DFT results

According to HSE06 with spin–orbit coupling, SiSn (3.125% Sn)/SiGe (12.5% Ge), (001) orientation, at the in-plane lattice constant of Si has an electron barrier from the first layer into the second of 0.0437 eV, a hole barrier from the first layer into the second of 0.00746 eV, a computed first layer's gap of 0.971 eV and a computed second layer's gap of 1.02 eV. At the HSE06 with spin–orbit coupling level, SiGe (87.5% Ge)/In0.0625Al0.75Ga0.1875As0.8125P0.1875, (110) orientation, at the in-plane lattice constant of GaAs (remark: this method failed a lab check: barrier for electrons) shows an electron barrier from the first layer into the second of 0.125 eV. According to HSE06 with spin–orbit coupling, In0.1875Al0.375Ga0.4375As/In0.125Ga0.875As0.8125P0.1875 on GaAs(001) has an electron barrier from the first layer into the second of -0.205 eV, a hole barrier from the first layer into the second of -0.0933 eV, a computed first layer's gap of 1.60 eV and a computed second layer's gap of 1.30 eV. According to a dielectric-dependent hybrid with spin–orbit coupling, Y0.5Bi0.5ScO3/NaTa0.25Nb0.75O3, (001) orientation, at the in-plane lattice constant of SrTiO3 (remark: this method failed a lab check: barrier for electrons) has an electron barrier from the first layer into the second of -1.80 eV. At the HSE06 with spin–orbit coupling level, ZnCdTe (12.5% Zn)/HgMgTe (43.75% Hg), (001) orientation, at the in-plane lattice constant of Zn0.25Cd0.75Te shows an electron barrier from the first layer into the second of -0.113 eV, a hole barrier from the first layer into the second of 0.139 eV, a computed first layer's gap of 1.30 eV and a computed second layer's gap of 1.33 eV. According to HSE06 with spin–orbit coupling, ZnCdSe (18.75% Zn)/HgMgSe (50% Hg), (001) orientation, at the in-plane lattice constant of Zn0.125Cd0.875Se has an electron barrier from the first layer into the second of -0.133 eV, a hole barrier from the first layer into the second of 0.0479 eV, a computed first layer's gap of 1.48 eV and a computed second layer's gap of 1.39 eV. According to HSE06 with spin–orbit coupling, ZnCdSe (18.75% Zn)/Hg0.1875Cd0.3125Mg0.5S0.625Se0.375, (001) orientation, at the in-plane lattice constant of Zn0.125Cd0.875Se has an electron barrier from the first layer into the second of 0.264 eV, a hole barrier from the first layer into the second of 0.416 eV, a computed first layer's gap of 1.48 eV and a computed second layer's gap of 2.16 eV. According to HSE06 with spin–orbit coupling, InGaSb (43.75% In)/In0.5Al0.5As0.4375Sb0.5625, (001) orientation, at the in-plane lattice constant of In0.375Al0.625Sb has an electron barrier from the first layer into the second of 0.161 eV, a hole barrier from the first layer into the second of 0.336 eV, a computed first layer's gap of 0.227 eV and a computed second layer's gap of 0.724 eV. According to HSE06 with spin–orbit coupling, InGaAs (81.25% In)/In0.6875Al0.3125As0.625P0.375, (001) orientation, at the in-plane lattice constant of In0.625Al0.375As has an electron barrier from the first layer into the second of 0.553 eV, a hole barrier from the first layer into the second of 0.320 eV, a computed first layer's gap of 0.412 eV and a computed second layer's gap of 1.29 eV. According to HSE06 with spin–orbit coupling, InAlP (87.5% In)/MgSTe (43.75% Te), (110) orientation, at the in-plane lattice constant of InP (remark: this method failed a lab check: barrier for electrons) has an electron barrier from the first layer into the second of 0.815 eV. According to HSE06 with spin–orbit coupling, In0.0625Ga0.9375As0.1875Sb0.8125/In0.5Al0.5As0.75Sb0.25 on In0.0625Ga0.9375Sb(001) has an electron barrier from the first layer into the second of 0.0456 eV, a hole barrier from the first layer into the second of 0.511 eV, a computed first layer's gap of 0.290 eV and a computed second layer's gap of 0.847 eV. At the HSE06 with spin–orbit coupling level, In0.3125Al0.0625Ga0.625As/In0.125Al0.75Ga0.125As on GaAs(110) shows an electron barrier from the first layer into the second of 0.304 eV, a hole barrier from the first layer into the second of 0.462 eV, a computed first layer's gap of 1.03 eV and a computed second layer's gap of 1.80 eV. According to HSE06 with spin–orbit coupling, AlAsSb (50% Sb)/Al0.5Ga0.5As0.5Sb0.5, (001) orientation, at the in-plane lattice constant of GaAs0.5Sb0.5 has an electron barrier from the first layer into the second of 0.128 eV, a hole barrier from the first layer into the second of -0.217 eV, a computed first layer's gap of 1.50 eV and a computed second layer's gap of 1.41 eV. At the HSE06 with spin–orbit coupling level, In0.5625Ga0.4375As0.5625P0.4375/InAlAs (62.5% In), (001) orientation, at the in-plane lattice constant of InP shows an electron barrier from the first layer into the second of 0.163 eV, a hole barrier from the first layer into the second of 0.0437 eV, a computed first layer's gap of 0.942 eV and a computed second layer's gap of 1.15 eV. At the HSE06 with spin–orbit coupling level, AlP/AlAsP (50% P), (001) orientation, at the in-plane lattice constant of AlP shows an electron barrier from the first layer into the second of 0.0511 eV, a hole barrier from the first layer into the second of -0.401 eV, a computed first layer's gap of 2.25 eV and a computed second layer's gap of 1.90 eV. At the HSE06 with spin–orbit coupling level, InGaAs (43.75% In)/InAsP (50% P), (001) orientation, at the in-plane lattice constant of InP shows an electron barrier from the first layer into the second of 0.0654 eV, a hole barrier from the first layer into the second of 0.142 eV, a computed first layer's gap of 0.627 eV and a computed second layer's gap of 0.834 eV. According to HSE06 with spin–orbit coupling, In0.5Ga0.5Sb/In0.25Al0.375Ga0.375Sb on In0.5Ga0.5Sb(001) has an electron barrier from the first layer into the second of 0.359 eV, a hole barrier from the first layer into the second of 0.108 eV, a computed first layer's gap of 0.241 eV and a computed second layer's gap of 0.708 eV. At the HSE06 with spin–orbit coupling level, AlGaAs (62.5% Al)/InAlP (62.5% In), (001) orientation, at the in-plane lattice constant of GaAs shows an electron barrier from the first layer into the second of -0.0644 eV, a hole barrier from the first layer into the second of 0.295 eV, a computed first layer's gap of 1.95 eV and a computed second layer's gap of 2.19 eV. According to HSE06 with spin–orbit coupling, Zn0.5625Cd0.4375Se/Zn0.4375Cd0.3125Mg0.25Se on Zn0.625Cd0.375Se(001) has an electron barrier from the first layer into the second of 0.200 eV, a hole barrier from the first layer into the second of 0.189 eV, a computed first layer's gap of 1.80 eV and a computed second layer's gap of 2.19 eV. According to HSE06 with spin–orbit coupling, ZnO/Mg0.1875Cd0.25Zn0.5625O on ZnO(10−10) has an electron barrier from the first layer into the second of -0.301 eV, a computed first layer's gap of 2.47 eV and a computed second layer's gap of 2.31 eV. At the HSE06 with spin–orbit coupling level, InGaAs (31.25% In)/In0.375Al0.5625Ga0.0625As, (001) orientation, at the in-plane lattice constant of InP shows an electron barrier from the first layer into the second of 0.559 eV, a hole barrier from the first layer into the second of 0.332 eV, a computed first layer's gap of 0.589 eV and a computed second layer's gap of 1.48 eV. At the HSE06 with spin–orbit coupling level, InGaAs (43.75% In)/InAsP (75% P), (001) orientation, at the in-plane lattice constant of InP shows an electron barrier from the first layer into the second of 0.182 eV, a hole barrier from the first layer into the second of 0.284 eV, a computed first layer's gap of 0.627 eV and a computed second layer's gap of 1.09 eV. At the HSE06 with spin–orbit coupling level, ZnCdSe (12.5% Zn)/Zn0.3125Cd0.6875S0.5625Se0.4375, (001) orientation, at the in-plane lattice constant of Zn0.25Cd0.75Se shows an electron barrier from the first layer into the second of 0.183 eV, a hole barrier from the first layer into the second of 0.193 eV, a computed first layer's gap of 1.44 eV and a computed second layer's gap of 1.81 eV. At the HSE06 with spin–orbit coupling level, SiGe (25% Ge)/Si, (110) orientation, at the in-plane lattice constant of Si0.75Ge0.25 shows an electron barrier from the first layer into the second of -0.135 eV, a hole barrier from the first layer into the second of 0.152 eV, a computed first layer's gap of 1.04 eV and a computed second layer's gap of 1.05 eV. When the interface of Si with Si0.75Ge0.25 is measured, the conduction band offset is 0 eV (in size, film, strained, on unstrained Si (y = 0), error 60 meV, in situ x-ray photoemission). When the interface of Si0.75Ge0.25 with Si is measured, the valence band offset is 0.13 eV (Si0.75Ge0.25's edge is the higher).